Simulation summary

YSiO(11$\bar{2}$0) surface (R$\bar{3}$m, no. 166), 3.8 Å thick film
functional: HISS
EA: 2.97 eV

Pd$_5$Ag$_3$ (Fmmm, no. 69)
functional: DFT (r2SCAN)
N(E) within ~0.2 eV of E$_F$: 0.669 states/eV per atom